formula	space group	case	method	conduction band minimum below the vacuum level [eV]
Ge2 Se1 Sn2 Te3	Cm, No. 8	(010) face, 10.8 Å film	DFT (LDA)	4.38